According to r2SCAN with spin–orbit coupling, Ti2HfBa3O9 [No. 164] has a valence-band spin splitting of 0.00 meV, an α (VB spin splitting) of 0.00 eV Å, a Δ_SO (conduction band) of 0.057 eV, a spin-splitting energy ΔE (CB) of 0.00 meV and a spin-splitting coefficient α for conduction electrons of 0.00 eV Å. At the r2SCAN with spin–orbit coupling level, ZrCs2Br4F2 [No. 12] shows a valence-band spin splitting of 0.00 meV, an α (VB spin splitting) of 0.00 eV Å, a spin-splitting energy ΔE (CB) of 0.00 meV and a spin-splitting coefficient α for conduction electrons of 0.00 eV Å. According to r2SCAN with spin–orbit coupling, ZnLuPO [No. 166] has a valence-band spin splitting of 0.00 meV, an α (VB spin splitting) of 0.00 eV Å, a spin-splitting energy ΔE (CB) of 0.00 meV and a spin-splitting coefficient α for conduction electrons of 0.00 eV Å. At the r2SCAN with spin–orbit coupling level, Ag5NaF6 [No. 12] shows a valence-band spin splitting of 0.00 meV, an α (VB spin splitting) of 0.00 eV Å, a spin-splitting energy ΔE (CB) of 0.00 meV and a spin-splitting coefficient α for conduction electrons of 0.00 eV Å. According to r2SCAN with spin–orbit coupling, Ga10Si2O19 [Cmc21] has a valence-band spin splitting of 0.00 meV and a spin-splitting energy ΔE (CB) of 0.00 meV. At the r2SCAN with spin–orbit coupling level, tetragonal YOCl [No. 129] shows a valence-band spin splitting of 0.00 meV, an α (VB spin splitting) of 0.00 eV Å, a spin-splitting energy ΔE (CB) of 0.00 meV and a spin-splitting coefficient α for conduction electrons of 0.00 eV Å. According to r2SCAN with spin–orbit coupling, Ba2GeSe5 [No. 14] has a valence-band spin splitting of 0.00 meV, an α (VB spin splitting) of 0.00 eV Å, a spin-splitting energy ΔE (CB) of 0.00 meV and a spin-splitting coefficient α for conduction electrons of 0.00 eV Å. At the r2SCAN with spin–orbit coupling level, Au2O7Te2 [No. 32] shows a valence-band spin splitting of 11 meV, an α (VB spin splitting) of 0.11 eV Å, a spin-splitting energy ΔE (CB) of 7 meV and a spin-splitting coefficient α for conduction electrons of 0.18 eV Å.